{"formula": "PbCu16Zn7Ge7SiS32", "sg": "P1", "xc": "r²SCANh", "volume per atom [A^3/atom]": 18.9}
{"formula": "ScTa12As8S8", "sg": "R3m", "xc": "r2SCAN", "modulus of rigidity [GPa]": 70, "Young's modulus (Y) [GPa]": 173}
{"formula": "Co3CuSi4", "sg": "R3", "xc": "r2SCAN", "net spin moment [Bohr magnetons per atom]": 0.00}
{"formula": "Ti17S20", "sg": "R3m", "xc": "r2SCAN", "remark": "the magnetic order is undecided", "maximum on-site magnetic moment [μB]": 0.54, "μ_0M [T]": 0.05, "spin polarization ratio at the Fermi energy (absolute value) [%]": 0.00, "ferromagnetic stabilization energy relative to the lowest competing magnetic order [meV per magnetic atom]": -1}
{"formula": "KBa3SiS3", "sg": "I-43m", "case": "neutral S monovacancy, S-rich", "xc": "r2SCAN", "defect formation energy [eV]": 4.92}
{"formula": "AgIn3As2Se2", "sg": "P-4m2", "case": "(001)-oriented surface", "xc": "r²SCAN+rVV10", "ionization potential [eV]": 5.84}
{"formula": "Sr4GeO6", "sg": "R-3c", "xc": "HSE06", "calculated smallest direct band-gap energy E_g,dir [eV]": 4.50}
{"formula": "Cu3AsS4", "sg": "R3m", "xc": "r2SCAN", "crystal density [g/cc]": 4.37, "energy relative to competing phases [meV/atom]": 188, "cohesive energy of the solid [eV/atom]": 3.42, "N(E_F) [per eV per atom]": 0.92, "lab value": "Cu3AsS4 (enargite, Pmn21): density = 4.45 g/cm³"}